formula	case	theory	remark	average change in phosphorus 2p binding energy from its perfect-crystal value for 3 atoms 5.0 Å from the defect center (initial-state approximation) [eV]
zinc-blende InP	In on the P site (InP), q = +4	r2SCAN	such values missed their lab check, which had only other elements; one k-point can split like atoms by about 0.3 eV	0.95